{"formula": "monoclinic HfO2", "sg": "P21/c", "case": "interstitial H next to interstitial N, net spin 1 μB at charge -1 and 0 μB at charge -2, in a metastable form at charge -2", "xc": "HISS", "remark": "one charge is never the lowest (negative U); the same atoms are lower as another defect; the host also self-traps holes; such values missed their lab check", "photoluminescence linewidth at 0 K for recombination of a valence-band hole with the defect in charge state -2 [eV]": 0.56}